We ran DFT-r2SCAN on Ti5CrSb2 (space group I4/mcm) and found that its resistivity times mean free path along worst axis is 37.1 ×10⁻¹⁶ Ω m².

When IrGe2 (space group No. 64) is calculated with DFT-r2SCAN, the resistivity times mean free path along worst axis is 30.0 ×10⁻¹⁶ Ω m².

We ran DFT-r2SCAN on Mg2FeCoGe2 (space group No. 72) and found that its resistivity times mean free path along worst axis is 56.6 ×10⁻¹⁶ Ω m² and its spin polarisation of current is 50 %.

When As10Te3 (space group No. 166) is calculated with r²SCAN+rVV10, the resistivity times mean free path along worst axis is 135 ×10⁻¹⁶ Ω m².

When YCo9Si4 (space group I4/mcm) is calculated with DFT-r2SCAN, the resistivity times mean free path along worst axis is 31.7 ×10⁻¹⁶ Ω m² and the spin polarisation of current is 99 %.

We ran DFT-r2SCAN on Eu2O2Te (space group No. 139) and found that its resistivity times mean free path along worst axis is 188 ×10⁻¹⁶ Ω m² and its spin polarisation of current is -4 %.

When SrRu2As2 (space group No. 139) is calculated with DFT-r2SCAN, the resistivity times mean free path along worst axis is 23.8 ×10⁻¹⁶ Ω m².

We ran DFT-r2SCAN on MnNi3Zn2 (space group No. 123) and found that its resistivity times mean free path along worst axis is 13.0 ×10⁻¹⁶ Ω m² and its spin polarisation of current is 79 %.

We ran DFT-r2SCAN on Ca8InGa2 (space group No. 71) and found that its resistivity times mean free path along worst axis is 85.5 ×10⁻¹⁶ Ω m² and its spin polarisation of current is 15 %.

We ran DFT-r2SCAN on Ba2BiHfO6 (space group No. 87) and found that its resistivity times mean free path along worst axis is 32.5 ×10⁻¹⁶ Ω m².

When La2Pd7In12 (space group P-6) is calculated with DFT-r2SCAN, the resistivity times mean free path along worst axis is 54.5 ×10⁻¹⁶ Ω m².

We ran DFT-r2SCAN on Ca2Au3Sn5 (space group Cmc21) and found that its resistivity times mean free path along worst axis is 51.5 ×10⁻¹⁶ Ω m².

We ran DFT-r2SCAN on MgZn2Ga3 (space group No. 65) and found that its resistivity times mean free path along worst axis is 8.09 ×10⁻¹⁶ Ω m².

When Mg2Au3Al5 (space group No. 36) is calculated with DFT-r2SCAN, the resistivity times mean free path along worst axis is 44.6 ×10⁻¹⁶ Ω m².

When MgRh4B4 (space group No. 137) is calculated with DFT-r2SCAN, the resistivity times mean free path along worst axis is 19.0 ×10⁻¹⁶ Ω m².

When YSc2Al (space group No. 123) is calculated with DFT-r2SCAN, the resistivity times mean free path along worst axis is 23.0 ×10⁻¹⁶ Ω m² and the spin polarisation of current is -1 %.

When Y4Ag (space group No. 139) is calculated with DFT-r2SCAN, the resistivity times mean free path along worst axis is 61.4 ×10⁻¹⁶ Ω m².

When MgSc5S6 (space group No. 12) is calculated with DFT-r2SCAN, the resistivity times mean free path along worst axis is 28.6 ×10⁻¹⁶ Ω m².

We ran DFT-r2SCAN on SrAg3Ga (space group No. 107) and found that its resistivity times mean free path along worst axis is 15.1 ×10⁻¹⁶ Ω m².

When MgAu4 (space group Imma) is calculated with DFT-r2SCAN, the resistivity times mean free path along worst axis is 13.6 ×10⁻¹⁶ Ω m².

We ran DFT-r2SCAN on La2Ir9B6 (space group P6/mmm) and found that its resistivity times mean free path along worst axis is 27.2 ×10⁻¹⁶ Ω m².

When Hf3Ti2Sb3 (space group No. 193) is calculated with DFT-r2SCAN, the resistivity times mean free path along worst axis is 26.4 ×10⁻¹⁶ Ω m².

We ran DFT-r2SCAN on Mg3Ag2Ga3 (space group No. 63) and found that its resistivity times mean free path along worst axis is 16.1 ×10⁻¹⁶ Ω m².

We ran DFT-r2SCAN on MgCo3Si7 (space group R-3c) and found that its resistivity times mean free path along worst axis is 31.3 ×10⁻¹⁶ Ω m².

We ran DFT-r2SCAN on Ho4Co3Ga16 (space group P4/mmm) and found that its resistivity times mean free path along worst axis is 97.4 ×10⁻¹⁶ Ω m².

When WCr2Al (space group No. 44) is calculated with DFT-r2SCAN, the resistivity times mean free path along worst axis is 709 ×10⁻¹⁶ Ω m².

When SrNi6Sn6 (space group No. 71) is calculated with DFT-r2SCAN, the resistivity times mean free path along worst axis is 24.5 ×10⁻¹⁶ Ω m².

When Ni3Pd12Zn (space group No. 123) is calculated with DFT-r2SCAN, the resistivity times mean free path along worst axis is 10.5 ×10⁻¹⁶ Ω m² and the spin polarisation of current is 44 %.

We ran DFT-r2SCAN on Ti2TaRh3 (space group P4/mmm) and found that its resistivity times mean free path along worst axis is 9.07 ×10⁻¹⁶ Ω m².

When Sr2Pd4Zn3Sn (space group No. 115) is calculated with DFT-r2SCAN, the resistivity times mean free path along worst axis is 25.1 ×10⁻¹⁶ Ω m².

When Ti3Ru4Al (space group No. 47) is calculated with DFT-r2SCAN, the resistivity times mean free path along worst axis is 25.1 ×10⁻¹⁶ Ω m².

We ran r²SCAN+rVV10 on BaSrAu2Bi2 (space group No. 164) and found that its resistivity times mean free path along worst axis is 846 ×10⁻¹⁶ Ω m².